First-principles data

DFT-PBEsol predicts that HfNi3Zn2 [P-3m1] has a DOS near EF (about ±0.4 eV) of 0.610 states/eV per atom, a Hill-averaged shear modulus GH of 28.21 GPa, a modulus of elasticity (Hill average) of 80.17 GPa, an elastic stiffness coefficient c11 of 261.4 GPa, an elastic stiffness coefficient c12 of 129.9 GPa and an elastic stiffness coefficient c13 of 117.2 GPa.
DFT-PBEsol predicts that Y4Cu3Zn [P4/mmm] has a DOS near EF (about ±0.4 eV) of 0.750 states/eV per atom.
DFT-r2SCAN gives a neutral Pt vacancy in Sc3Pt2Au [P4/mmm] (24-atom cell) (remark: doubtful: the average over energy may be far from the value at the Fermi level itself, and can even change the other way) a DOS near EF (about ±0.4 eV) of 0.646 states/eV per atom.
DFT-HSE06 gives a neutral Mo monovacancy (site 2 of 5) in WMo14Al [P4/mmm] (32-atom cell) a DOS near EF (about ±0.4 eV) of 0.531 states/eV per atom.
DFT-r2SCAN predicts that Au2Al [Fmmm] has a DOS near EF (about ±0.4 eV) of 0.215 states/eV per atom.
HISS gives an Ag atom occupying a Ru lattice site (site 2 of 2) in Ru3Pt5 [P4/mmm] (16.7% Ag) a DOS near EF (about ±0.4 eV) of 0.692 states/eV per atom.
DFT-PBEsol gives a Mo atom occupying a vanadium lattice site in NbVP [P31m] (1 in 9) a DOS near EF (about ±0.4 eV) of 0.555 states/eV per atom.
DFT-PBEsol gives Mn2FeAs [F-43m] a DOS near EF (about ±0.4 eV) of 0.759 states/eV per atom, a spin polarisation in the vicinity of the Fermi level of 75.11 % and a largest single-site spin moment (m_max) of 2.626 μ_B.
HSE03 gives a Pt atom occupying a Pd lattice site in padmaite (PdBiSe) (1 in 8) a DOS near EF (about ±0.4 eV) of 0.354 states/eV per atom.
DFT-r2SCAN gives the neutral H interstitial in PtAu3 [C2/m] (32-atom cell) a DOS near EF (about ±0.4 eV) of 0.258 states/eV per atom.
DFT (LDA) predicts that an As atom occupying a S lattice site in CoRh2S4 [Fd-3m] (12.5% As) has a DOS near EF (about ±0.4 eV) of 0.543 states/eV per atom.
DFT-HSE06 predicts that a neutral Rh interstitial in SrRh6SiAs3 [P-6m2] (33-atom cell) has a DOS near EF (about ±0.4 eV) of 0.301 states/eV per atom.
MGGAC predicts that a neutral Si monovacancy in Ni3ZnSi2 [P6/mmm] (36-atom cell) has a DOS near EF (about ±0.4 eV) of 0.416 states/eV per atom.
HSE06+D3(BJ) predicts that a Te atom occupying a S lattice site (site 3 of 3) in Ta2WS5Se [Cm] (1 in 20) has a DOS near EF (about ±0.4 eV) of 0.329 states/eV per atom.
DFT-PBEsol gives a Si atom occupying a Sb lattice site (site 3 of 3) in GaBPSb [Cm] (1 in 6) a DOS near EF (about ±0.4 eV) of 0.084 states/eV per atom.
DFT (LDA) gives a neutral Ge antisite on the Pd site (site 3 of 3) in RuPd5GeSi2 [Amm2] (36-atom cell) a DOS near EF (about ±0.4 eV) of 0.364 states/eV per atom.